Calculated properties

Within HSE06 on r²SCAN geometries, an O atom (neighbours In at 2.11 Å (which has 5 O), In at 2.23 Å (6 O), In at 2.25 Å (6 O), In at 2.33 Å (4 O); 3.52 Å from the defect) at an O vacancy (charge +1; the missing O was bonded to 3 In; nearest metals In at 2.1 Å, In at 2.3 Å, In at 2.4 Å, Ga at 3.6 Å and Zn at 3.7 Å) in amorphous InGaZnO4 with a low mass density of 5.53 g cm⁻³ (remark: not checked against measurements; a learned potential made the glass; this form is never the stable one in HSE06) is found to have an oxygen-17 isotropic hyperfine coupling (HFC) of -69.0 MHz, a ¹⁷O hyperfine principal value (smallest in magnitude) of -61.4 MHz, a principal ¹⁷O HFCC (middle in magnitude) of -61.6 MHz and a largest-magnitude ¹⁷O A-tensor principal component of -84.2 MHz.
Within LDA, Hf0.5Zr0.5O2 in the polar orthorhombic phase (space group Pca2_1, No. 29) with uncompensated V_O on 3.12% of O sites (zero external stress, single Hf16Zr16O62 SQS cell, concerted ferroelectric switching by O migration across the cation layers via Pbcm) (remark: not checked against measurements) is found to have a transition-state energy for polarization switching, relative to the initial polar state of 119.3 meV per formula unit, an E_reversed − E_initial (dopants fixed in place) of 1.6 meV per formula unit and a spontaneous polarization Ps (half the switched charge along c) of 64.6 μC/cm².
An In atom (neighbours O at 2.08, 2.17, 2.21, 2.23, 2.28 and 2.37 Å; nearest metal Zn at 3.11 Å; 6.29 Å from the defect) at an O vacancy holding one H (charge 0; as H on metal; the missing O was bonded to 3 Ga; nearest metals Ga at 1.9 Å, Ga at 1.9 Å, Ga at 2.5 Å, Ga at 3.3 Å and Ga at 3.3 Å) in amorphous In-Ga-Zn oxide (In:Ga:Zn = 1:3:2) was studied in LAK on r²SCAN geometries (remark: a learned potential made the glass; this form is never the stable one in HSE06), where its s-channel spin population in the atom's projector augmented-wave sphere equals 0.002 electrons, its α minus β p-electron population in the atom's PAW sphere equals 0.000 electrons and its atomic d spin population ρd within the PAW radius equals 0.000 electrons.
a rutile TiO2 supercell (8 formula units) with 1 Al substituting for Ti and 1 F for O (lowest-energy config. found, fully strained (101) epi film on RuO2, SG P1, ideal rutile a, b, c axes) was studied in PBEsol (remark: the same calculation in PBEsol on the r2SCAN+rVV10 structure missed its lab check; for one orientation of the dopants), where its aa component of the electronic dielectric tensor equals 6.45, its b-axis optical permittivity equals 6.27 and its optical permittivity ε∞ along c equals 7.37.